First-principles data

## hexagonal germanium(IV) oxide, point defect P_Ge, charge +1, C2 symmetry
HSE06 at r2SCAN's lattice results
mean P–O distance (defect P to 4 O neighbours): 1.537 Å